Calculations on Sb at the coincidence interface of Mo(110) with TiN(001) (substituting on the most compressed Mo site, one solute atom per 0.84 nm², matched at 12:10 surface cells, rotated by 26.2°, TiN strained by -1.9% and -4.1%) with r²SCAN (remark: not checked against measurements; an idealized interface, with no sites tried inside the TiN) yield an energy change on moving the solute from a substitutional site in bulk Mo to the segregation site of -0.22 eV.
Calculations on Pd solute at the bcc Mo Σ5 (001) twist grain boundary (most open Mo substitutional site, solute coverage 1/0.99 nm⁻²) with r²SCAN (remark: this method missed its lab check) yield an energy change on moving the solute from a substitutional site in bulk Mo to the segregation site of -1.05 eV.